* LaScTiIr2 (I-4m2, #119), substitutional Zr impurity at the Sc site, 1 out of 5: mTASK (remark: doubtful: the average over energy may be far from the value at the Fermi level itself, and can even change the other way) density of states within about 0.4 eV of the Fermi level 0.806 states/eV per atom
* Hf3Cu6Ga5 (C2/m, #12): HSE density of states within about 0.4 eV of the Fermi level 0.308 states/eV per atom
* Ti3AlC (Pm-3m, #221), substitutional Nb impurity at the Al site, 14.3% Nb substitution: HSE03 density of states within about 0.4 eV of the Fermi level 0.471 states/eV per atom
* TiNbWRu (Pmmm, #47): HSEsol density of states within about 0.4 eV of the Fermi level 0.492 states/eV per atom